At the hybrid DFT (HSE06) level, cubic OPb in P2_13 shows a calculated band-gap energy of 3.14 eV. Experimentally, OPb (phase not stated) has a band gap of 2.0 eV.
According to SCAN, trigonal Bi2S6Sr in P-31m has a mean atomic volume of 28.1 Å3/atom.
At the DFT (r2SCAN) level, orthorhombic NW2 in Pmmn shows a ΔEf of -0.20 eV/atom. Experimentally, NW2 (face-centred cubic, Fm-3m) has a formation enthalpy of -17.2 kcal/mol.
According to mBEEF, B19 PtV has a ΔEf of -0.71 eV/atom.
According to DFT (r2SCAN), CaMgLuWO6 in Cm has a mass density of 7.077 g/cm3, an average nearest-neighbor distance of 2.025 Å, a lattice parameter a of 9.414 Å, a unit cell dimension b of 5.768 Å, a lattice constant c of 5.420 Å and a ∠(a, c) of the conventional cell of 124.1 °.
According to rev-vdW-DF2, monoclinic Se4Sn2Te2Ti in C2/m (remark: doubtful: it relaxed to a cell whose proportions differ from the given one's by over 8%) has an average DOS within approximately ±0.2 eV of the Fermi level of 0.365 states/eV per atom.
According to r²SCAN+D4, monoclinic Au2Br3IK6 in C2 has a mean atomic volume of 37.3 Å3/atom.
According to hybrid DFT (HSE06), tetragonal Ga2SeSi in I-42d ((100)-plane biaxial strain: +1%, cell clamped out of plane) has a calculated minimum direct band gap of 1.690 eV.
At the Stillinger-Weber (force field) level, rhombohedral CdTe2Zn in R3m shows a lowest zone-centre optic mode frequency (negative when imaginary) of 36.56 cm⁻¹.
At the optB86b-vdW level, tetragonal GeSb4SnZn2 in I-4 shows a calculated band-gap energy of 0.00 eV.
At the PET-MAD-S 1.6 (machine-learned potential) level, orthorhombic AgAuPd2Sc2 in Amm2 shows a mean atomic volume of 17.6 Å3/atom.
At the r²SCAN+SOC level, monoclinic LaN4Sr in C2 shows a mean atomic volume of 15.0 Å3/atom.